Calculated properties

tetragonal MoO4Sr
functional: HSE06
remark: the highest polar mode's
Γ-point TO mode frequency: 827 1/cm